Simulation summary

With PBE, we obtain for the (010) surface of Na2LiRh3O6 (C2/m) (4.7 Å film) a WF of 3.57 eV.
With PBE, we obtain for the β-tin-type indium(III) antimonide(1 0 0) surface (I-4m2) (9.0 Å thick film) a WF of 4.44 eV. Experiment gives InSb (zinc blende, F-43m) a work function of 4.77 eV.
With PBE, we obtain for the (110) surface of Heusler TiCo2Sn (Fm-3m) (8.6 Å film) a WF of 4.24 eV.
Calculations on the Ta2NbC3(0 0 1) surface (Immm) (14.2 Å thick film) with PBEsol yield a WF of 4.21 eV.